LDA predicts that TaLi7O6 (R3) (under uniaxial strain of +1.5% in the [0001] direction) (remark: doubtful) has a mean electron mass of 2.23 m_e.
HSE06 gives HfZrO4 (Pmmn) a calculated smallest direct gap of 5.826 eV.
Stillinger-Weber (force field) predicts that Hg2STe (P3m1) has a shear modulus (Hill average) of 16.03 GPa, a Young's modulus (Hill average) of 43.49 GPa, an elastic constant C11 of 68.90 GPa, an elastic constant C12 of 40.30 GPa, an elastic constant C13 of 38.88 GPa and an elastic constant C33 of 82.85 GPa.
PBEsol predicts that Ni9LaMg2 (R-3m) ((0001)-plane biaxial strain: +1%) has a volume of 13.3 Å³/atom.